compound	space group	theory	result
tetragonal barium strontium fluoride Ba4SrF10	I4/m	r2SCAN meta-GGA	16 component of the elastic stiffness tensor in Voigt notation -0.1 GPa
monoclinic BaCr(PO4)2	C2/m	r2SCAN+U	44 component of the elastic stiffness tensor in Voigt notation 44.7 GPa; 55 component of the elastic stiffness tensor in Voigt notation 44.6 GPa; 66 component of the elastic stiffness tensor in Voigt notation 43.8 GPa; 15 component of the elastic stiffness tensor in Voigt notation -21.6 GPa; 25 component of the elastic stiffness tensor in Voigt notation -14.4 GPa; 35 component of the elastic stiffness tensor in Voigt notation -13.5 GPa
hexagonal intermetallic LaPd2In	P6_3/mmc	r2SCAN meta-GGA	11 component of the elastic stiffness tensor in Voigt notation 144 GPa; 12 component of the elastic stiffness tensor in Voigt notation 81.5 GPa; 13 component of the elastic stiffness tensor in Voigt notation 60.9 GPa; 33 component of the elastic stiffness tensor in Voigt notation 112 GPa; 44 component of the elastic stiffness tensor in Voigt notation 28.8 GPa
orthorhombic calcium rhodium boride Ca7Rh20B14	Fmmm	r2SCAN meta-GGA	11 component of the elastic stiffness tensor in Voigt notation 344 GPa; 12 component of the elastic stiffness tensor in Voigt notation 123 GPa; 13 component of the elastic stiffness tensor in Voigt notation 110 GPa; 22 component of the elastic stiffness tensor in Voigt notation 318 GPa; 23 component of the elastic stiffness tensor in Voigt notation 121 GPa; 33 component of the elastic stiffness tensor in Voigt notation 400 GPa
monoclinic Co4GeAs3	Pm	r2SCAN meta-GGA	44 component of the elastic stiffness tensor in Voigt notation 99.5 GPa; 55 component of the elastic stiffness tensor in Voigt notation 122 GPa; 66 component of the elastic stiffness tensor in Voigt notation 122 GPa; 15 component of the elastic stiffness tensor in Voigt notation 1.2 GPa; 25 component of the elastic stiffness tensor in Voigt notation 0.1 GPa; 35 component of the elastic stiffness tensor in Voigt notation 1.4 GPa
triclinic C4H6ClLiO6	P-1	r2SCAN+rVV10	24 component of the elastic stiffness tensor in Voigt notation -0.8 GPa; 25 component of the elastic stiffness tensor in Voigt notation -1.3 GPa; 26 component of the elastic stiffness tensor in Voigt notation 3.4 GPa; 34 component of the elastic stiffness tensor in Voigt notation 1.9 GPa; 35 component of the elastic stiffness tensor in Voigt notation 5.8 GPa; 36 component of the elastic stiffness tensor in Voigt notation 1.9 GPa
monoclinic zirconium vanadium oxide ZrV3O9	Cc	r2SCAN+U	11 component of the elastic stiffness tensor in Voigt notation 55.2 GPa; 12 component of the elastic stiffness tensor in Voigt notation 20.9 GPa; 13 component of the elastic stiffness tensor in Voigt notation 10.4 GPa; 22 component of the elastic stiffness tensor in Voigt notation 77.7 GPa; 23 component of the elastic stiffness tensor in Voigt notation 33.2 GPa; 33 component of the elastic stiffness tensor in Voigt notation 65.0 GPa
orthorhombic titanium manganese phosphide TiMnP	Pnma	r2SCAN meta-GGA	11 component of the elastic stiffness tensor in Voigt notation 320 GPa; 12 component of the elastic stiffness tensor in Voigt notation 126 GPa; 13 component of the elastic stiffness tensor in Voigt notation 66.9 GPa; 22 component of the elastic stiffness tensor in Voigt notation 284 GPa; 23 component of the elastic stiffness tensor in Voigt notation 89.6 GPa; 33 component of the elastic stiffness tensor in Voigt notation 318 GPa
orthorhombic intermetallic ScAgAl2	Pnma	r2SCAN meta-GGA	44 component of the elastic stiffness tensor in Voigt notation 74.9 GPa; 55 component of the elastic stiffness tensor in Voigt notation 58.0 GPa; 66 component of the elastic stiffness tensor in Voigt notation 71.4 GPa
monoclinic intermetallic Ni3Cu2Ga2	C2/m	r2SCAN meta-GGA	46 component of the elastic stiffness tensor in Voigt notation 13.6 GPa
orthorhombic thulium iron silicide TmFe4Si2	Pnnm	r2SCAN meta-GGA	11 component of the elastic stiffness tensor in Voigt notation 188 GPa; 12 component of the elastic stiffness tensor in Voigt notation 100 GPa; 13 component of the elastic stiffness tensor in Voigt notation 125 GPa; 22 component of the elastic stiffness tensor in Voigt notation 246 GPa; 23 component of the elastic stiffness tensor in Voigt notation 70.8 GPa; 33 component of the elastic stiffness tensor in Voigt notation 280 GPa
Sr2LaMn2O7	I4mm	r2SCAN+U	11 component of the elastic stiffness tensor in Voigt notation 259 GPa; 12 component of the elastic stiffness tensor in Voigt notation 85.7 GPa; 13 component of the elastic stiffness tensor in Voigt notation 110 GPa; 33 component of the elastic stiffness tensor in Voigt notation 264 GPa; 44 component of the elastic stiffness tensor in Voigt notation 86.8 GPa; 66 component of the elastic stiffness tensor in Voigt notation 91.7 GPa
trigonal magnesium aluminum telluride Mg2Al2Te5	P-3m1	r2SCAN+rVV10	11 component of the elastic stiffness tensor in Voigt notation 73.9 GPa; 12 component of the elastic stiffness tensor in Voigt notation 27.3 GPa; 13 component of the elastic stiffness tensor in Voigt notation 12.5 GPa; 33 component of the elastic stiffness tensor in Voigt notation 46.1 GPa; 44 component of the elastic stiffness tensor in Voigt notation 12.0 GPa; 14 component of the elastic stiffness tensor in Voigt notation 1.4 GPa
monoclinic zinc beryllium telluride ZnBeTe2	Cm	r2SCAN+rVV10	46 component of the elastic stiffness tensor in Voigt notation -2.6 GPa
PtAu3	P-6m2	r2SCAN meta-GGA	11 component of the elastic stiffness tensor in Voigt notation 262 GPa; 12 component of the elastic stiffness tensor in Voigt notation 160 GPa; 13 component of the elastic stiffness tensor in Voigt notation 134 GPa; 33 component of the elastic stiffness tensor in Voigt notation 231 GPa; 44 component of the elastic stiffness tensor in Voigt notation 19.1 GPa
C14H8Se2	P21/c	r2SCAN+rVV10	46 component of the elastic stiffness tensor in Voigt notation 0.5 GPa